DFT-r2SCAN gives Cu3AsSe3 in R3c a D_calc of 6.169 g cm⁻³, an average nearest-neighbor distance of 2.428 Å, an a of 10.90 Å, a c of 7.886 Å and a mean bond length between the Cu site and its 3 nearest neighbours of 2.451 Å. In the lab, Cu3AsSe3 (mgriite) shows a density of 4.93 g/cm³. DFT-PBEsol gives Sn2NiCoCa in I-4m2 (remark: doubtful) a MAE per atom (> 0 for easy axis) of 0.031 meV/atom. DFT-HSE06 predicts that Hg4CoY5 in P4/mmm has a computed bandgap energy of 0.00 eV. r2SCAN+D3(BJ) gives Mo3S2Se4 in Cm a formation energy of -0.85 eV/atom. GAM predicts that Ta8Mo in I4/mmm has a V/N of 18.0 Å³/atom. DFT (LDA) gives TaLi7O6 in R3 (under biaxial strain of +1% in the (10-10) plane) (remark: doubtful: the differences between the cells may be largely numerical noise or rounding) a hole conductivity effective mass (directional harmonic mean) of 1.203 m_e. TASK gives MgVF6 in Fm-3m a net magnetic moment μ of 0.12 μ_B/atom. PET-MAD-S 1.6 (machine-learned potential) gives TaWCN in P3m1 (remark: doubtful: it relaxed to a cell whose proportions differ from the given one's by over 8%) an incompressibility of 318 GPa. HSE06+D3(BJ) predicts that C10H4Bi2S2 in P21/c (under biaxial strain of -1% in the (001) plane) (remark: doubtful) has a computed bandgap energy of 0.36 eV. DFT-r2SCAN predicts that AuCeOS in Cmme (under +3.6% shear between [010] and [001]) has a net magnetic moment μ of 0.23 μ_B/atom. optB88-vdW predicts that Ga2ZnBaGe in C2 (remark: doubtful: it includes the strain energy of another functional's geometry) has a formation energy of -0.44 eV/atom. AM05 gives CuAg3Br8 in R-3m (pressure: 4 GPa) a density of states within about 0.4 eV of the Fermi energy of 0.813 states/eV per atom.